HfZrO4 (space group Pc), Mg on Hf's site next to Ta on Hf's site, polar orthorhombic phase, Hf and Zr in alternate (001) planes, charge 0, spin 1/2, about C1 symmetry, nucleus: Ta with 7 O at 1.87 to 2.26 Å, part of the defect, 3.76 Å from the atom with the most spin; r²SCAN on HSE06 geometries (remark: transition-metal guests' couplings missed their lab check; the isotropic part lacks core polarization; in a test radical the isotropic part was over 25% off the all-electron value); tantalum-181 axial hyperfine constant (A∥ − a)/2: -0.29 MHz